Computed values

r2SCAN+rVV10 predicts that CsI2Cl5 (P-1) has a change of the mean refractive index with pressure of 99.60 10⁻³ per GPa, a largest acousto-optic figure of merit for longitudinal sound of 449.87 10⁻¹⁵ s³/kg and a largest Brillouin figure n⁷p²/ρv of 3301.4 10⁻⁹ m² s/kg.
r²SCAN gives HgSiN2 (I-42d) a change of the mean refractive index with pressure of -6.62 10⁻³ per GPa, a largest stress-optic coefficient of 6.43 per TPa, a largest acousto-optic figure of merit for longitudinal sound of 9.85 10⁻¹⁵ s³/kg and a largest Brillouin figure n⁷p²/ρv of 456.1 10⁻⁹ m² s/kg.
r²SCAN predicts that Ba(IO3)2 (Pa-3) has a change of the mean refractive index with pressure of 112.55 10⁻³ per GPa, a largest stress-optic coefficient of 80.53 per TPa, a largest acousto-optic figure of merit for longitudinal sound of 267.41 10⁻¹⁵ s³/kg and a largest Brillouin figure n⁷p²/ρv of 918.8 10⁻⁹ m² s/kg.
r2SCAN+rVV10 gives BaSr3Er2Nb2O12 (Cm) a change of the mean refractive index with pressure of 0.78 10⁻³ per GPa, a largest stress-optic coefficient of 7.70 per TPa, a largest acousto-optic figure of merit for longitudinal sound of 0.46 10⁻¹⁵ s³/kg and a largest Brillouin figure n⁷p²/ρv of 37.2 10⁻⁹ m² s/kg.
r2SCAN+rVV10 gives NaBiW2O8 (P-1) a change of the mean refractive index with pressure of 14.23 10⁻³ per GPa, a largest stress-optic coefficient of 13.9 per TPa, a largest acousto-optic figure of merit for longitudinal sound of 17.42 10⁻¹⁵ s³/kg and a largest Brillouin figure n⁷p²/ρv of 449 10⁻⁹ m² s/kg.
r2SCAN+rVV10 predicts that K2Ge2O3 (I213) has a change of the mean refractive index with pressure of 14.96 10⁻³ per GPa, a largest stress-optic coefficient of 11.3 per TPa, a largest acousto-optic figure of merit for longitudinal sound of 9.38 10⁻¹⁵ s³/kg and a largest Brillouin figure n⁷p²/ρv of 359.1 10⁻⁹ m² s/kg.
r2SCAN+rVV10 gives K3As6P (P41) a change of the mean refractive index with pressure of 89.96 10⁻³ per GPa, a largest stress-optic coefficient of 101.35 per TPa, a largest acousto-optic figure of merit for longitudinal sound of 271.40 10⁻¹⁵ s³/kg and a largest Brillouin figure n⁷p²/ρv of 2475 10⁻⁹ m² s/kg.
r2SCAN+rVV10 predicts that Cs3Rb5(SH)4I4 (R3m) has a change of the mean refractive index with pressure of 75.52 10⁻³ per GPa, a largest acousto-optic figure of merit for longitudinal sound of 89.00 10⁻¹⁵ s³/kg and a largest Brillouin figure n⁷p²/ρv of 388.6 10⁻⁹ m² s/kg.
r2SCAN+rVV10 predicts that LiVCl6 (R-3) has a change of the mean refractive index with pressure of 106.09 10⁻³ per GPa, a largest stress-optic coefficient of 135.63 per TPa, a largest acousto-optic figure of merit for longitudinal sound of 827.28 10⁻¹⁵ s³/kg and a largest Brillouin figure n⁷p²/ρv of 8757 10⁻⁹ m² s/kg.
r2SCAN+rVV10 predicts that ErCl3 (C2/m) has a change of the mean refractive index with pressure of 48.74 10⁻³ per GPa, a largest acousto-optic figure of merit for longitudinal sound of 50.47 10⁻¹⁵ s³/kg and a largest Brillouin figure n⁷p²/ρv of 339.1 10⁻⁹ m² s/kg.
r2SCAN+rVV10 predicts that rutile-type ZrO2 (P42/mnm) has a change of the mean refractive index with pressure of -0.08 10⁻³ per GPa, a largest stress-optic coefficient of 14.5 per TPa, a largest acousto-optic figure of merit for longitudinal sound of 0.98 10⁻¹⁵ s³/kg and a largest Brillouin figure n⁷p²/ρv of 102.8 10⁻⁹ m² s/kg.
r2SCAN+rVV10 predicts that InSe (Pnma) has a change of the mean refractive index with pressure of 51.67 10⁻³ per GPa, a largest stress-optic coefficient of 26.67 per TPa, a largest acousto-optic figure of merit for longitudinal sound of 169.10 10⁻¹⁵ s³/kg and a largest Brillouin figure n⁷p²/ρv of 2920.3 10⁻⁹ m² s/kg.
r2SCAN+rVV10 predicts that Li3SbSe3 (Pna21) has a change of the mean refractive index with pressure of 57.18 10⁻³ per GPa, a largest stress-optic coefficient of 50.46 per TPa, a largest acousto-optic figure of merit for longitudinal sound of 212.54 10⁻¹⁵ s³/kg and a largest Brillouin figure n⁷p²/ρv of 1241 10⁻⁹ m² s/kg.
r2SCAN+rVV10 gives Rb3As9P2 (Pbcn) a change of the mean refractive index with pressure of 131.55 10⁻³ per GPa, a largest acousto-optic figure of merit for longitudinal sound of 430.90 10⁻¹⁵ s³/kg and a largest Brillouin figure n⁷p²/ρv of 4212.6 10⁻⁹ m² s/kg.
r2SCAN+rVV10 predicts that Ca9Sn3Si4O16I8 (P1) has a change of the mean refractive index with pressure of 23.80 10⁻³ per GPa, a largest stress-optic coefficient of 16.88 per TPa, a largest acousto-optic figure of merit for longitudinal sound of 32.15 10⁻¹⁵ s³/kg and a largest Brillouin figure n⁷p²/ρv of 608 10⁻⁹ m² s/kg.
r²SCAN predicts that Nd2Sn2O7 (Fd-3m) has a change of the mean refractive index with pressure of -1.77 10⁻³ per GPa, a largest stress-optic coefficient of 4.23 per TPa, a largest acousto-optic figure of merit for longitudinal sound of 1.42 10⁻¹⁵ s³/kg and a largest Brillouin figure n⁷p²/ρv of 20.1 10⁻⁹ m² s/kg.
r2SCAN+rVV10 predicts that Cs2Te2S (Pnma) has a change of the mean refractive index with pressure of 165.72 10⁻³ per GPa, a largest stress-optic coefficient of 541.9 per TPa, a largest acousto-optic figure of merit for longitudinal sound of 4916.9 10⁻¹⁵ s³/kg and a largest Brillouin figure n⁷p²/ρv of 5770 10⁻⁹ m² s/kg.
r²SCAN gives RaSc2O4 (Pnma) a change of the mean refractive index with pressure of 1.84 10⁻³ per GPa, a largest stress-optic coefficient of 1.27 per TPa, a largest acousto-optic figure of merit for longitudinal sound of 0.74 10⁻¹⁵ s³/kg and a largest Brillouin figure n⁷p²/ρv of 46.9 10⁻⁹ m² s/kg.
r2SCAN+rVV10 predicts that CsGaTe2 (C2/c) has a change of the mean refractive index with pressure of 113.41 10⁻³ per GPa, a largest stress-optic coefficient of 80.32 per TPa, a largest acousto-optic figure of merit for longitudinal sound of 552.80 10⁻¹⁵ s³/kg and a largest Brillouin figure n⁷p²/ρv of 3008.4 10⁻⁹ m² s/kg.
r²SCAN gives Li2Mg12ScAlO16 (R-3m) a change of the mean refractive index with pressure of -0.97 10⁻³ per GPa, a largest stress-optic coefficient of 2.54 per TPa, a largest acousto-optic figure of merit for longitudinal sound of 0.28 10⁻¹⁵ s³/kg and a largest Brillouin figure n⁷p²/ρv of 0 10⁻⁹ m² s/kg.
GGA-PBEsol gives ZnAlBO4 (Pnma) a change of the mean refractive index with pressure of -1.08 10⁻³ per GPa, a largest stress-optic coefficient of 3.14 per TPa, a largest acousto-optic figure of merit for longitudinal sound of 0.54 10⁻¹⁵ s³/kg and a largest Brillouin figure n⁷p²/ρv of 6.7 10⁻⁹ m² s/kg.
r2SCAN+rVV10 predicts that LiGeNbO5 (P21/c) has a change of the mean refractive index with pressure of 5.19 10⁻³ per GPa, a largest stress-optic coefficient of 10.45 per TPa, a largest acousto-optic figure of merit for longitudinal sound of 17.50 10⁻¹⁵ s³/kg and a largest Brillouin figure n⁷p²/ρv of 369 10⁻⁹ m² s/kg.
r²SCAN gives anatase-type SnO2 a change of the mean refractive index with pressure of -5.11 10⁻³ per GPa, a largest stress-optic coefficient of 9.57 per TPa, a largest acousto-optic figure of merit for longitudinal sound of 3.78 10⁻¹⁵ s³/kg and a largest Brillouin figure n⁷p²/ρv of 119.1 10⁻⁹ m² s/kg.
r2SCAN+rVV10 gives Tl2SiS4 (P-1) a change of the mean refractive index with pressure of 74.29 10⁻³ per GPa, a largest acousto-optic figure of merit for longitudinal sound of 369.18 10⁻¹⁵ s³/kg and a largest Brillouin figure n⁷p²/ρv of 5692.9 10⁻⁹ m² s/kg.
r2SCAN+rVV10 predicts that TlLaW2O8 (C2/c) has a change of the mean refractive index with pressure of 9.25 10⁻³ per GPa, a largest stress-optic coefficient of 7.92 per TPa, a largest acousto-optic figure of merit for longitudinal sound of 18.60 10⁻¹⁵ s³/kg and a largest Brillouin figure n⁷p²/ρv of 436 10⁻⁹ m² s/kg.
r2SCAN+rVV10 gives Na2GeBrCl3 (Cm) a change of the mean refractive index with pressure of 76.23 10⁻³ per GPa, a largest stress-optic coefficient of 111.82 per TPa, a largest acousto-optic figure of merit for longitudinal sound of 667.79 10⁻¹⁵ s³/kg and a largest Brillouin figure n⁷p²/ρv of 5105 10⁻⁹ m² s/kg.
r2SCAN+rVV10 predicts that Rb2SnCl2F2 (Pnma) has a change of the mean refractive index with pressure of 33.96 10⁻³ per GPa, a largest stress-optic coefficient of 36.4 per TPa, a largest acousto-optic figure of merit for longitudinal sound of 43.97 10⁻¹⁵ s³/kg and a largest Brillouin figure n⁷p²/ρv of 331.9 10⁻⁹ m² s/kg.
r2SCAN+rVV10 gives RbAuH3 (I4/mmm) a change of the mean refractive index with pressure of 116.45 10⁻³ per GPa, a largest stress-optic coefficient of 235.3 per TPa, a largest acousto-optic figure of merit for longitudinal sound of 1806.88 10⁻¹⁵ s³/kg and a largest Brillouin figure n⁷p²/ρv of 9805.2 10⁻⁹ m² s/kg.
r2SCAN+D4 gives zircon-type BiVO4 a change of the mean refractive index with pressure of 5.34 10⁻³ per GPa, a largest stress-optic coefficient of 38.8 per TPa, a largest acousto-optic figure of merit for longitudinal sound of 9.18 10⁻¹⁵ s³/kg and a largest Brillouin figure n⁷p²/ρv of 448.8 10⁻⁹ m² s/kg.
r2SCAN+rVV10 predicts that KSbS2 (C2/c) has a change of the mean refractive index with pressure of 71.12 10⁻³ per GPa, a largest acousto-optic figure of merit for longitudinal sound of 249.79 10⁻¹⁵ s³/kg and a largest Brillouin figure n⁷p²/ρv of 3458 10⁻⁹ m² s/kg.
r2SCAN+rVV10 predicts that YNbO4 (P2/c) has a change of the mean refractive index with pressure of 2.12 10⁻³ per GPa, a largest stress-optic coefficient of 5.49 per TPa, a largest acousto-optic figure of merit for longitudinal sound of 1.06 10⁻¹⁵ s³/kg and a largest Brillouin figure n⁷p²/ρv of 113 10⁻⁹ m² s/kg.
r2SCAN+rVV10 predicts that rhombohedral KNbO3 has a change of the mean refractive index with pressure of 11.18 10⁻³ per GPa, a largest acousto-optic figure of merit for longitudinal sound of 33.98 10⁻¹⁵ s³/kg and a largest Brillouin figure n⁷p²/ρv of 1879 10⁻⁹ m² s/kg.